DFT results

## Ti6Ir7Ga16 (Fm-3m), (111) surface
DFT-r2SCAN results
surface energy: 1.43 J/m2

## tetragonal intermetallic V2Ru (I4/mmm, no. 139), (1 1 2) surface plane
DFT-r2SCAN results
surface energy: 3.28 J/m2

## double perovskite Ca2ScNbO6
DFT-r2SCAN results
crystallographic density Dx: 4.28 g cm⁻³
decomposition energy (negative if stable): -25 meV per atom
E_coh per atom: 6.59 eV/atom

## triclinic Zr7SnO16 (zirconium tin oxide) (P1, no. 1)
DFT-r2SCAN results
calculated energy band gap: 4.28 eV

## monoclinic CsGaP (cesium gallium phosphide) (C2/m, no. 12), (0 0 1) surface plane
r2SCAN+rVV10 results
work function Φ: 2.11 eV

## triclinic Mg8Hg3MoS12 (magnesium mercury molybdenum sulfide) (P1, no. 1), (0 1 -1) surface plane
DFT-r2SCAN results
surface energy: 0.51 J/m2

## AgHg8Cd7Se8S8 (P1)
r2SCAN+rVV10 results
crystallographic density Dx: 6.57 g cm⁻³
decomposition energy (negative if stable): 54 meV per atom
E_coh per atom: 2.44 eV/atom
DOS at the Fermi level: 0.27 per eV per atom

## monoclinic ThNb2O7 (thorium niobium oxide) (C2/m, no. 12)
DFT-r2SCAN results
calculated energy band gap: 2.44 eV

## VMn3P4 (Pm), no spin
DFT-r2SCAN results
crystallographic density Dx: 5.97 g cm⁻³
E_coh per atom: 3.98 eV/atom
DOS at the Fermi level: 0.902 per eV per atom

## Cs2SnTe4 (Pnma), (101) surface
the study of adsorption in HSE06 (starting from r2SCAN+rVV10's structures) results
remark: at this coverage
hydrogen adsorption energy calculated with the HSE06 hybrid functional: 0.74 eV

## orthorhombic CuInSeS (I212121, no. 24)
the study of doping limits (r2SCAN+rVV10, against HSE06's band edges) results
n-type Fermi-level pinning position below the conduction band edge: -0.143 eV
p-type doping limit above the VBM: -0.19 eV

## orthorhombic Ag8GeS6 (Pna21, no. 33)
DFT-HSE06 results
calculated energy band gap: 1.53 eV
measured: band gap 1.39 eV (single crystal, photocurrent quantum yield spectra)

## hexagonal LaRh6GaGe3 (lanthanum rhodium gallium germanide) (P-6m2, no. 187)
DFT-r2SCAN results
current spin polarization (I_maj − I_min)/(I_maj + I_min): 0.00 %
minimum directional plasma frequency: 2.66 eV
maximum directional plasma frequency ωp,max: 3.48 eV
resistivity × mean free path (ρλ): 22.6 10⁻¹⁶ Ω m²
ρ0λ along the optimal transport axis: 17.3 10⁻¹⁶ Ω m²
ρ0λ along the worst transport axis: 26.6 10⁻¹⁶ Ω m²

## tetragonal intermetallic Th2Pd2In (P4/mbm, no. 127)
DFT-r2SCAN results
atomic volume: 24.0 Å³/atom

## orthorhombic Ti2N (titanium nitride) (Cmcm, no. 63), (0 1 1) surface plane
DFT-PBEsol results
surface energy: 2.22 J/m2

## tetragonal In2SnS (indium tin sulfide) (I-42d, no. 122)
DFT-HSE06 results
calculated energy band gap: 0.24 eV

## hexagonal Ba4Nb2O9 (barium niobium oxide) (P63/m, no. 176)
DFT-r2SCAN results
crystallographic density Dx: 5.49 g cm⁻³
decomposition energy (negative if stable): -5 meV per atom
E_coh per atom: 6.25 eV/atom

## cubic intermetallic Cu7Ga (Fm-3m, no. 225)
DFT-r2SCAN results
compression modulus: 156 GPa

## Ba3Ga2O6 (I4/mmm), (001) surface
DFT-r2SCAN results
VBM depth below vacuum: 3.68 eV

## monoclinic IrBiSb (iridium bismuth antimonide) (P21/c, no. 14)
DFT-r2SCAN results
crystallographic density Dx: 12.19 g cm⁻³
decomposition energy (negative if stable): -17 meV per atom
E_coh per atom: 4.25 eV/atom

## orthorhombic CaRhSb (calcium rhodium antimonide) (Pnma, no. 62), compare: mixture
PBEsol against the same mixture relaxed again results
formation energy with respect to competing phases (PBEsol): 1 meV per atom

## triclinic CaGe2B2O8 (P-1, no. 2)
r2SCAN+rVV10 results
formation energy from the elements: -2.39 eV/atom

## tetragonal Sr2Cu2MgO2S2 (I4/mmm, no. 139)
DFT-HSE06 results
calculated minimum direct band gap: 2.79 eV
calculated SOC-corrected band gap: 2.79 eV
crystallographic density Dx: 4.95 g cm⁻³
decomposition energy (negative if stable): 76 meV per atom

## triclinic La17Sn6VO36 (lanthanum tin vanadium oxide) (P1, no. 1), (0 0 1) surface plane
DFT-r2SCAN results
surface energy: 0.48 J/m2